First-principles data

HSE run on arsenic vacancy near the Al2O3/In0.5Ga0.5As(110) interface, 7.1 Å into the In0.5Ga0.5As from interface 1, the upper (110) face of In0.5Ga0.5As against Al2O3, at a site bonded to 2 Ga + 2 In (remark: one site in one model; one charge is only metastable; includes a wider rearrangement of the stack; this method missed its lab check; includes rebonding) finished: optical (vertical) defect level for charge -2 → -3, referenced to the valence band edge of In0.5Ga0.5As = 1.25 eV, Franck-Condon shift in the final state of the -2 → -3 charge transition = 0.23 eV, mass-weighted distortion ΔQ (-2/-3) = 5.5 amu^½ Å
HSE run on Ga substituting for As near the pseudomorphic In0.5Ga0.5As/InP(001) interface, 3.8 Å into the In0.5Ga0.5As from interface 1, at a site bonded to 2 Ga + 2 In (remark: one site in one model; this method missed its lab check) finished: optical (vertical) defect level for charge 0 → -1, referenced to the valence band edge of In0.5Ga0.5As = 0.71 eV, Franck-Condon shift in the final state of the 0 → -1 charge transition = 0.28 eV, optical (vertical) defect level for charge -1 → 0, referenced to the valence band edge of In0.5Ga0.5As = 0.22 eV, Franck-Condon shift in the final state of the -1 → 0 charge transition = 0.22 eV, mass-weighted distortion ΔQ (0/-1) = 4.8 amu^½ Å